Calculated properties

compound; symmetry; functional; magnetic moment [μB/atom]
LiZnCrF6; P-31c; DFT (r2SCAN); 0.33
In2MnSnTe4; I-42m; rSCAN; 0.00